First-principles data

β-lead tellurite, Sb-on-Te substitution (Sb_Te) by r2SCAN with HSE06 band edges -> trap level E_t − E_v (3+/+) 0.54 eV, trap depth E_c − E_t (3+/+) 3.29 eV, trap level E_t − E_v (+/-) 1.50 eV, trap depth E_c − E_t (+/-) 2.32 eV